Computed values

[r2SCAN+rVV10] SbAsF8 in P21/m: formation energy = -2.39 eV/atom
[r²SCAN] orthorhombic Mn₃AlB₄ in #47: formation energy = -0.39 eV/atom
[r2SCAN+rVV10] rhombohedral H₃SI in #160: formation energy = -0.14 eV/atom
[r2SCAN+rVV10] orthorhombic Ba₃Pd₂Bi₃ in #63: formation energy = -0.89 eV/atom
[r2SCAN+U] cubic LiAc₂MnO₆ in #225: formation energy = -2.86 eV/atom
[r²SCAN] orthorhombic Nb₁₄RhSn in #65: formation energy = -0.10 eV/atom
[r²SCAN] NaTl4F12 in I4/mmm: formation energy = -2.07 eV/atom
[r²SCAN] hexagonal UCoGe in #194: formation energy = -0.39 eV/atom
[r²SCAN] tetragonal Ca₂Ru₂SnSi in #99: formation energy = -0.57 eV/atom
[r²SCAN] tetragonal ordered ZnGa₄.₅Al₀.₅ in #123: formation energy = 0.15 eV/atom
[r2SCAN+U] monoclinic Sr₂TiNbO₆ in #12: formation energy = -3.34 eV/atom
[r²SCAN] monoclinic Na₂MgZrSe₄ in #10: formation energy = -1.52 eV/atom